DFT results

MoSeTe in No. 156, sheet, number of layers: 4
functional: rev-vdW-DF2
mean nearest-neighbour distance: 2.610 Å
vertical height h between the lowest and highest atoms: 23.62 Å
avg. interlayer spacing: 6.682 Å

3R-MoS2 in No. 160, neutral S monovacancy (site 2 of 2), 36-atom simulation cell, +1.5% equibiaxial strain parallel to (0001)
functional: HSE06@PBE
calculated E_gap (HOMO-LUMO): 0.715 eV

In in Im-3m, (110) surface, 16.2 Å film
functional: GGA-PBEsol
WF: 3.97 eV
observed: In (I4/mmm): work function = 4.09 eV (polycrystal, photoelectric effect)

(001) AuCu2Sn surface in No. 63, t_film = 4.4 Å
functional: PBE+D3(BJ)
WF: 4.26 eV